| Compound | Space group | Functional | Energy of formation [eV per atom] |
|---|---|---|---|
| Ba$_{6}$Sr$_{2}$Pt$_{3}$P$_{3}$ | R3, rhombohedral | DFT-r2SCAN | -1.0 |
| Rh$_{3}$TeS | P4mm, tetragonal | DFT-r2SCAN | -0.4 |